Calculated properties

(11-20)-oriented HfMoCN surface (P3m1, No. 156), film 7.5 angstroms in thickness by DFT (PBE) => work function 4.02 eV
AlNi, (110)-oriented slab, roughly 10 Å in thickness, outermost Al sites occupied by W by DFT (PBE) => work function 4.70 eV
CoNiSi2 (Pmc21), (010) surface, 5.8 Å film by DFT (r2SCAN) => work function 4.30 eV
VSe2, substitutional As impurity at the Se site (As_Se) in a sheet, 12.5% As doping by rSCAN (remark: doubtful) => work function 5.40 eV
(0001)-oriented hexagonal close-packed Lu surface, film 10.7 angstroms in thickness by r2SCAN+SOC => work function 3.50 eV [experiment: Lu (hcp, P63/mmc): work function = 3.3 eV]
(11-20)-oriented RhCo surface (P-6m2, No. 187), film 5.2 angstroms in thickness by DFT (PBEsol) => work function 4.68 eV
LaTe, (001) film, about 10 Å thick by DFT (PBE) => work function 2.72 eV
(11-20)-oriented YGa2 surface (P6/mmm, No. 191), film 6.4 angstroms in thickness by DFT (PBE) => work function 4.19 eV
(001)-oriented AlGaP2 surface (Pmmn, No. 59), film 7.2 angstroms in thickness by RPBE => work function 4.95 eV
NbP (I41md), (110) surface, 5.9 Å film by DFT (PBE) => work function 3.83 eV
MoSe2 (P21/m), sheet, 3 layers by DFT (LDA) => work function 5.39 eV [experiment: MoSe2 (phase not stated): work function = 4.3 eV (exfoliated monolayer on graphene/SiC, in ambient air, n-type, Kelvin probe microscopy)]
(110)-oriented Ti2CN surface (P4/mmm, No. 123), film 6.4 angstroms in thickness by optB88-vdW => work function 3.85 eV